[TASK] C dangling bond (backed by three Si, a C adatom on the hollow site) near the interface of SiO2 on the polar faces of 4H-SiC (model 4), 0.4 Å into the amorphous SiO2 from interface 1, the Si face, (0001), of 4H-SiC against SiO2 (remark: one site in one model; one charge is only metastable; the same calculation in HSE06 missed its lab check): +1/0 trap level above the valence band edge of 4H-SiC = -0.16 eV